1. CuBC4N4 (P-43m), Mn substituting for Cu, 1 in 4: r²SCAN+rVV10 (remark: doubtful: the run may have ended in a false, metastable or unconverged electronic or spin state) energy of substitution 0.0 eV